Calculated properties

Au4CuAgSn6 (#156) by r2SCAN meta-GGA => density of states within about 0.4 eV of the Fermi energy 0.319 states/eV per atom
InGaPSb (#160) by DFT (PBE) (remark: without LO-TO splitting) => ω_max(Γ) 315 cm-1